Simulation summary

- Cl on O's site in amorphous InGaZnO4 (cooled at 3 K/ps), Fermi level at the conduction band minimum, against ½Cl2 and ½O2: HISS (remark: a learned potential made the glass; not checked against measurements) standard deviation of the formation energy over sites, charge state +1 0.64 eV